First-principles data

1. Ti₂TaRe₃ (No. 156): TASK density of electronic states g(E) within roughly 0.2 eV on either side of the Fermi level 0.611 states/eV per atom
2. TaNbAsP (No. 25), biaxially strained by -1% in the (001) plane: DFT-HSE06 density of electronic states g(E) within roughly 0.2 eV on either side of the Fermi level 0.091 states/eV per atom, strain-induced change in total energy 4.137 meV atom⁻¹, mean in-plane stress σ∥ (positive = tensile) -3.947 GPa
3. D022 NbPd3 (I4/mmm): WC density of electronic states g(E) within roughly 0.2 eV on either side of the Fermi level 0.480 states/eV per atom, average Fermi velocity 4.559 10⁵ m/s
4. CrPd₄ (No. 87): DFT-r2SCAN (remark: not the ground state) density of electronic states g(E) within roughly 0.2 eV on either side of the Fermi level 1.137 states/eV per atom, spin polarisation near the Fermi level 71.07 %, largest local spin magnetic moment μ_spin 3.488 μB
5. Ta₃Cr (No. 123), fixed Ta₃W cell: DFT (LDA) density of electronic states g(E) within roughly 0.2 eV on either side of the Fermi level 1.325 states/eV per atom, average Fermi velocity 4.540 10⁵ m/s, largest local spin magnetic moment μ_spin 0.000 μB
6. Sc₂Ir₃Ga (No. 166): DFT-r2SCAN density of electronic states g(E) within roughly 0.2 eV on either side of the Fermi level 0.613 states/eV per atom, orientationally averaged unscreened plasma frequency 4.098 eV, basal-plane Drude plasma energy ħω_p 3.167 eV, Drude ħω_p (c-axis component) 5.506 eV, product of resistivity and electron mean free path, averaged over directions 13.12 10⁻¹⁶ Ω m², basal-plane ρλ 18.59 10⁻¹⁶ Ω m²
7. NbMoSi₄ (No. 12): DFT-PBEsol density of electronic states g(E) within roughly 0.2 eV on either side of the Fermi level 0.281 states/eV per atom, arithmetic mean of the Voigt and Reuss shear moduli 155.7 GPa, aggregate Young's modulus Y (VRH) 370.7 GPa, orientationally averaged unscreened plasma frequency 3.938 eV, product of resistivity and electron mean free path, averaged over directions 17.89 10⁻¹⁶ Ω m², νH 0.191
8. TaNb2C2 (Immm): HISS+SOC density of electronic states g(E) within roughly 0.2 eV on either side of the Fermi level 0.257 states/eV per atom
9. VMnIrNi (No. 47): r²SCAN-L (remark: doubtful) density of electronic states g(E) within roughly 0.2 eV on either side of the Fermi level 0.926 states/eV per atom, average Fermi velocity 2.933 10⁵ m/s, spin polarisation near the Fermi level -13.64 %, largest local spin magnetic moment μ_spin 2.952 μB
10. TiAgZnAl (No. 216): HSE03+SOC density of electronic states g(E) within roughly 0.2 eV on either side of the Fermi level 0.456 states/eV per atom, average Fermi velocity 3.852 10⁵ m/s
11. A15-type V₃Ge, [001] axis strained uniaxially by -1.5%: WC density of electronic states g(E) within roughly 0.2 eV on either side of the Fermi level 1.468 states/eV per atom
12. HfSiCSn (No. 160): TM density of electronic states g(E) within roughly 0.2 eV on either side of the Fermi level 0.673 states/eV per atom, average Fermi velocity 2.493 10⁵ m/s